Simulation summary

harmonic transition-state theory on optB88-vdW//rev-vdW-DF2 run on elementary step Al(CH3)2Cl2* → Al(CH3)Cl2* + CH3* on CoAl(110) with mixed Al/Co termination (remark: the same calculation in rev-vdW-DF2 missed its lab check on barriers; the barrier may be too low, as DFT didn't follow the whole path; no saddle, as the path falls straight to the products) finished: log10 of the reverse rate coefficient in s⁻¹ per surface site at 300 °C, for unit coverages of the reacting species = 8.1
harmonic transition-state theory on RPBE//rev-vdW-DF2 run on CH3Br(ads) → CH3(ads) + Br(ads) on Si-terminated C54-phase TiSi2(111) finished: log10 of the reverse rate coefficient in s⁻¹ per surface site at 300 °C, for unit coverages of the reacting species = -3.6, log10 of the reaction probability per gas-surface collision at 300 °C = -10.7
harmonic transition-state theory on RPBE//rev-vdW-DF2 run on the reaction BO* → B* + O* on Si-terminated PtSi(011) (axes b < a < c) (remark: the surface itself rearranges) finished: log10 of the reverse rate coefficient in s⁻¹ per surface site at 300 °C, for unit coverages of the reacting species = 5.6
harmonic transition-state theory on optB88-vdW//rev-vdW-DF2 run on the reaction I2* → 2 I* on Al-terminated Al3Ti(110) (remark: the same calculation in rev-vdW-DF2 missed its lab check on barriers; no saddle, as the path falls straight to the products; a reactant or product has no intact minimum) finished: log10 of the reverse rate coefficient in s⁻¹ per surface site at 300 °C, for unit coverages of the reacting species = 7.1
harmonic transition-state theory on rev-vdW-DF2 run on MoO(OH)Br2* dissociation into MoOBr2* and OH* on Mo(321) (remark: this method missed its lab check on barriers; a pose with a barely broken bond is lower; further bonds break past the saddle) finished: log10 of the reverse rate coefficient in s⁻¹ per surface site at 300 °C, for unit coverages of the reacting species = 6.3
harmonic transition-state theory on RPBE//rev-vdW-DF2 run on reaction of adsorbed Ti(CH3)Cl3 with adsorbed AlI3 to give adsorbed Ti(CH3)Cl2 and adsorbed AlClI3 on Al-terminated γ-TiAl(110) (remark: a bond is so stretched that an adsorbate may be little more than its pieces; may include the slab's own magnetism; the program warned about an electronic state; the path may rise further; only an estimate, as no saddle converged; a reactant or product has no intact minimum; further bonds break past the saddle) finished: log10 of the reverse rate coefficient in s⁻¹ per surface site at 300 °C, for unit coverages of the reacting species = 10.7
harmonic transition-state theory on r²SCAN+rVV10//rev-vdW-DF2 run on dissociation of Mo(C6H6)(NH3)* into Mo(NH3)* and C6H6* on Mo/N-terminated β-Mo2N(001) (remark: the same calculation in rev-vdW-DF2 missed its lab check on barriers) finished: log10 of the reverse rate coefficient in s⁻¹ per surface site at 300 °C, for unit coverages of the reacting species = 1.7
harmonic transition-state theory on RPBE//rev-vdW-DF2 run on elementary step *SiH3N(C(CH3)(NCH(CH3)2))(CH(CH3)2) → *SiH2N(C(CH3)(NCH(CH3)2))(CH(CH3)2) + *H on the Ni/Si termination of NiSi(111) finished: log10 of the reverse rate coefficient in s⁻¹ per surface site at 300 °C, for unit coverages of the reacting species = -3.8, log10 of the reaction probability per gas-surface collision at 300 °C = -16.3
harmonic transition-state theory on RPBE//rev-vdW-DF2 run on reaction HF* → F* + H* on Si-terminated tetragonal MoSi2(112) precovered with 14.5 F per nm², surface cell area 1.24 nm² (remark: the surface itself rearranges; the layer has a lower arrangement that the search missed; the layer rearranges into a higher form than its reference, and a lower one may exist; may include a further rebuilding of the surface) finished: log10 of the reverse rate coefficient in s⁻¹ per surface site at 300 °C, for unit coverages of the reacting species = -2.6
harmonic transition-state theory on r²SCAN+rVV10//rev-vdW-DF2 run on the reaction SiCl2I2* → SiCl2I* + I* on Ni-terminated δ-Ni2Si(100) (axes b < a < c) (remark: the same calculation in rev-vdW-DF2 missed its lab check on barriers; a bond is so stretched that an adsorbate may be little more than its pieces; the barrier may be too low, as DFT didn't follow the whole path) finished: log10 of the reverse rate coefficient in s⁻¹ per surface site at 300 °C, for unit coverages of the reacting species = -8.4
harmonic transition-state theory on rev-vdW-DF2 run on elementary step WO2Cl2* + Zn* → WO2Cl* + ZnCl* on W(110) (remark: this method missed its lab check on barriers; only an estimate, as no saddle converged) finished: log10 of the reverse rate coefficient in s⁻¹ per surface site at 300 °C, for unit coverages of the reacting species = 8.5
harmonic transition-state theory on optB88-vdW//rev-vdW-DF2 run on dissociation of adsorbed NH3 into NH2* and H* on Al-terminated Al3Ta(110) (remark: the same calculation in rev-vdW-DF2 missed its lab check on barriers; a lower minimum than the products' lies just after the saddle) finished: log10 of the reverse rate coefficient in s⁻¹ per surface site at 300 °C, for unit coverages of the reacting species = 0.6
harmonic transition-state theory on RPBE//rev-vdW-DF2 run on the reaction Si3H8* → SiH3SiH2SiH2* + H* on Si-terminated NiSi2(111) finished: log10 of the reverse rate coefficient in s⁻¹ per surface site at 300 °C, for unit coverages of the reacting species = 0.0, log10 of the reaction probability per gas-surface collision at 300 °C = -14.5
harmonic transition-state theory on RPBE//rev-vdW-DF2 run on Langmuir–Hinshelwood step cyclo[C(CH2CH3)(O)CHCHCHCH](a) + O(a) → cyclo[C(CH2CH3)(O)CHCCHCH](a) + OH(a) over Rh(211) finished: log10 of the reverse rate coefficient in s⁻¹ per surface site at 300 °C, for unit coverages of the reacting species = 8.2
harmonic transition-state theory on RPBE//rev-vdW-DF2 run on reaction Al(hfac)I2* → AlI2* + hfac* on Al-terminated θ-CuAl2(001), hfac: hexafluoroacetylacetonate (remark: the surface itself rearranges) finished: log10 of the reverse rate coefficient in s⁻¹ per surface site at 300 °C, for unit coverages of the reacting species = 6.2
harmonic transition-state theory on RPBE//rev-vdW-DF2 run on the reaction Ru(C6H6)(chd)* → Ru(C6H6)* + chd* on Al-terminated RuAl(100), chd: 1,3-cyclohexadiene (remark: a lower path, on which other bonds change too, may exist; a much lower path may exist; no saddle, and the path may rise further) finished: log10 of the reverse rate coefficient in s⁻¹ per surface site at 300 °C, for unit coverages of the reacting species = -38.4, log10 of the reaction probability per gas-surface collision at 300 °C = -39.1
harmonic transition-state theory on r²SCAN+rVV10//rev-vdW-DF2 run on splitting of SiClOH* into OH* and SiCl* on the tetragonal WSi2(112) surface with silicon as the outermost layer (remark: the same calculation in rev-vdW-DF2 missed its lab check on barriers; a lower minimum than the products' lies just after the saddle) finished: log10 of the reverse rate coefficient in s⁻¹ per surface site at 300 °C, for unit coverages of the reacting species = 6.6
harmonic transition-state theory on rev-vdW-DF2 run on bond scission of adsorbed SiIOCH3 that gives CH3O* and SiI* on the Si-terminated (10-12) surface of NbSi2 (remark: this method missed its lab check on barriers; a pose with a barely broken bond is lower; the barrier may be too low, as DFT didn't follow the whole path) finished: log10 of the reverse rate coefficient in s⁻¹ per surface site at 300 °C, for unit coverages of the reacting species = 6.0
harmonic transition-state theory on r²SCAN+rVV10//rev-vdW-DF2 run on AlH(CH3)2* + RhF6* → AlH(CH3)2F* + RhF5* on RhAl(110) (Al/Rh termination) (remark: the same calculation in rev-vdW-DF2 missed its lab check on barriers; a pose with a barely broken bond is lower; only an estimate, as no saddle converged) finished: log10 of the reverse rate coefficient in s⁻¹ per surface site at 300 °C, for unit coverages of the reacting species = -23.1
harmonic transition-state theory on optB88-vdW//rev-vdW-DF2 run on *AlHI → *AlI + *H on the Al/Ir-terminated IrAl(110) facet (remark: the same calculation in rev-vdW-DF2 missed its lab check on barriers) finished: log10 of the reverse rate coefficient in s⁻¹ per surface site at 300 °C, for unit coverages of the reacting species = 10.7
harmonic transition-state theory on r²SCAN+rVV10//rev-vdW-DF2 run on *BCl2 → *BCl + *Cl on Ru(0001) predosed with boron to 23.6 atoms nm⁻², surface cell area 1.02 nm² (remark: the same calculation in rev-vdW-DF2 missed its lab check on clean surfaces' barriers; the surface itself rearranges; the layer has a lower arrangement that the search missed; the barrier may be too high, as the path starts above the reactants' lowest state; the layer rearranges into a lower form than its reference; the search may have missed a lower arrangement of the layer) finished: log10 of the reverse rate coefficient in s⁻¹ per surface site at 300 °C, for unit coverages of the reacting species = 2.4
harmonic transition-state theory on RPBE//rev-vdW-DF2 run on reaction of adsorbed Si2H6 with adsorbed Cl to form adsorbed SiH3SiH2 and adsorbed HCl on the Si-terminated (110) facet of Mo5Si3 (remark: only an estimate, as no saddle converged; a reactant or product has no intact minimum) finished: log10 of the reverse rate coefficient in s⁻¹ per surface site at 300 °C, for unit coverages of the reacting species = 5.3
harmonic transition-state theory on r²SCAN+rVV10//rev-vdW-DF2 run on surface reaction SiCl3N(C(CH3)(NCH3))(CH3)(ads) → SiCl2N(C(CH3)(NCH3))(CH3)(ads) + Cl(ads) on RuSi(110) (CsCl structure type, Ru/Si termination) (remark: the same calculation in rev-vdW-DF2 missed its lab check on barriers) finished: log10 of the reverse rate coefficient in s⁻¹ per surface site at 300 °C, for unit coverages of the reacting species = -5.7, log10 of the reaction probability per gas-surface collision at 300 °C = -7.6
harmonic transition-state theory on rev-vdW-DF2 run on Al(CH3)I2(a) → Al(CH3)I(a) + I(a) on the Cu(111) facet (remark: this method missed its lab check on barriers; a bond is so stretched that an adsorbate may be little more than its pieces) finished: log10 of the reverse rate coefficient in s⁻¹ per surface site at 300 °C, for unit coverages of the reacting species = 11.9
harmonic transition-state theory on RPBE//rev-vdW-DF2 run on cyclo[CH(CH2CH3)CH2CH2CH2CH2]* → cyclo[C(CH2CH3)CH2CH2CH2CH2]* + H* on Co(0001) finished: log10 of the reverse rate coefficient in s⁻¹ per surface site at 300 °C, for unit coverages of the reacting species = 8.2, log10 of the reaction probability per gas-surface collision at 300 °C = -21.7
harmonic transition-state theory on rev-vdW-DF2 run on TiSi(210) surface reaction SiHI2* → SiHI* + I* (Si-terminated slab, cell edges b < c < a) (remark: this method missed its lab check on barriers; the path may not begin at the reactant's pose) finished: log10 of the reverse rate coefficient in s⁻¹ per surface site at 300 °C, for unit coverages of the reacting species = 11.0
harmonic transition-state theory on RPBE//rev-vdW-DF2 run on bond scission of adsorbed Co(CH2CHCH2)(CO)3 that gives Co(CO)3* and CH2CHCH2* on the Si-terminated (111) surface of CoSi2 (remark: DFT didn't follow the whole path) finished: log10 of the reverse rate coefficient in s⁻¹ per surface site at 300 °C, for unit coverages of the reacting species = -5.6, log10 of the reaction probability per gas-surface collision at 300 °C = -17.0
harmonic transition-state theory on r²SCAN+rVV10//rev-vdW-DF2 run on elementary step CH2OH* → CH2* + OH* on CoSi(100) with mixed Co/Si termination (remark: the same calculation in rev-vdW-DF2 missed its lab check on barriers; the energy of spin polarization is rev-vdW-DF2's; the slab's lower magnetic state isn't used) finished: log10 of the reverse rate coefficient in s⁻¹ per surface site at 300 °C, for unit coverages of the reacting species = 2.4
harmonic transition-state theory on r²SCAN+rVV10//rev-vdW-DF2 run on the reaction SiClN(CH3)2* → N(CH3)2* + SiCl* on Si-terminated MnP-type RhSi(011) (axes b < a < c) (remark: the same calculation in rev-vdW-DF2 missed its lab check on barriers; a lower minimum than the products' lies just after the saddle) finished: log10 of the reverse rate coefficient in s⁻¹ per surface site at 300 °C, for unit coverages of the reacting species = 12.0
harmonic transition-state theory on rev-vdW-DF2 run on bond scission of adsorbed C2H5 that gives CH3* and CH2* on the Si-terminated (10-12) surface of TaSi2 (remark: this method missed its lab check on barriers; the surface itself rearranges) finished: log10 of the reverse rate coefficient in s⁻¹ per surface site at 300 °C, for unit coverages of the reacting species = -3.7
harmonic transition-state theory on RPBE//rev-vdW-DF2 run on reaction SiH4* + Cl* → SiH3* + HCl* on the Si/Ti-terminated Ti5Si3(0001) surface (remark: the program warned about an electronic state) finished: log10 of the reverse rate coefficient in s⁻¹ per surface site at 300 °C, for unit coverages of the reacting species = 8.5
harmonic transition-state theory on RPBE//rev-vdW-DF2 run on loss of one H from AlH2(N(CH3)3)* to form AlH(N(CH3)3)* and H* on iridium (111) (remark: a bond is so stretched that an adsorbate may be little more than its pieces) finished: log10 of the reverse rate coefficient in s⁻¹ per surface site at 300 °C, for unit coverages of the reacting species = 11.9